Computed values

formula, space group, case, theory, remark, highest optical phonon frequency at Γ [1/cm]
CdCaAsH, P6_3mc, -, DFT (r2SCAN), without LO-TO splitting, 1359
ZrPtPd2, Cmcm, -, MACE-MPA-0 (machine-learned potential), without LO-TO splitting, 189
AlCsTe2, C2, lattice parameters set to CsGaTe2 values, DFT (r2SCAN), without LO-TO splitting, 364
AgSbS, C2/m, external pressure of 4.5 GPa, PET-MAD-S 1.6+D3(BJ) (machine-learned potential), without LO-TO splitting, 292
Co2FeAl, Fm-3m, -2.4% uniaxial strain along [001], SevenNet-l3i5 (machine-learned potential), without LO-TO splitting, 281
TiW2Si2C5, R3m, -, DFT (r2SCAN), without LO-TO splitting, 757
In2LiAsTe2, I-4m2, -, r2SCAN+D4, without LO-TO splitting, 333
Pd2Ta5, I4/mmm, "+2.4% (001) biaxial strain, out-of-plane dimension fixed", DFT-PBEsol, without LO-TO splitting, 174
MoTaN, P4/nmm, -, DFT-PBEsol, without LO-TO splitting, 600
CeCuGe, P63/mmc, -1.6% biaxial strain in the (0001) plane, DFT (r2SCAN), without LO-TO splitting, 233
Al4Ga3InN8, P3m1, -, DFT-PBEsol, without LO-TO splitting, 817
anti-CdI2-type dititanium monoxide, -, -2% [1-100] uniaxial strain, DFT (LDA), without LO-TO splitting, 538